Simulation summary

Zr4N4AtI3 (space group Fmm2) was studied in PET-MAD-S 1.6+D3(BJ) (machine-learned potential), where its mean atomic volume equals 24.4 Å³/atom.

Within r²SCAN, Sr₂BiAsO₂Te₃ (space group Cm) (same cell size and shape as Sr₂BiSbO₂Te₃) is found to have a theoretical direct gap E_g,dir of 1.241 eV.